DFT results

When La$_\text{Sn}^{0}$ in Sn$_{2}$AgLa$_{5}$ [I4/mmm, no. 139] (32-atom simulation cell, with respect to the elemental phases) is calculated with r²SCAN+SOC (remark: doubtful: it includes the strain energy of another functional's geometry), the formation enthalpy is 2.64 eV.
When Ag$_\text{Bi}^{0}$ in BiAgPd$_{6}$ [P4/mmm, no. 123] (32-atom simulation cell, with respect to the elemental phases) is calculated with HSE06 (remark: doubtful: it includes the strain energy of another functional's geometry), the formation enthalpy is 1.88 eV.
We ran GAM on V$_\text{Se}^{0}$ (site 2 of 5) in Sn$_{3}$Ta$_{2}$Se$_{10}$ [P$\bar{1}$, no. 2] (30-atom simulation cell, with respect to the elemental phases) (remark: doubtful: it includes the strain energy of another functional's geometry) and found that its formation enthalpy is 0.63 eV.
When V$_\text{In}^{0}$ in BiInSc$_{4}$N$_{2}$ [P$\bar{6}$m2, no. 187] (32-atom simulation cell, with respect to the elemental phases) is calculated with PET-MAD-S 1.6 (machine-learned potential), the formation enthalpy is 2.22 eV.